DFT results

CoAg$_{2}$Al$_{2}$ [I4mm]; TM; electronic density of states near the Fermi level (within about 0.4 eV) 0.442 states/eV per atom; near-E$_{F}$ spin polarization -15.34 %; largest on-site spin moment 0.860 μB
ordered Ba$_{0.25}$Ca$_{0.75}$Al$_{2}$ [P3m1], neutral Ca-on-Al antisite defect (site 2 of 4), supercell size: 36 atoms; SG4; electronic density of states near the Fermi level (within about 0.4 eV) 0.512 states/eV per atom
AlB2-type MgB$_{2}$ [P6/mmm], Co at the Mg position, 1 out of 8; OFR2; electronic density of states near the Fermi level (within about 0.4 eV) 0.231 states/eV per atom
Ru$_{6}$NiAl$_{7}$ [R$\bar{3}$]; PBEsol; electronic density of states near the Fermi level (within about 0.4 eV) 0.692 states/eV per atom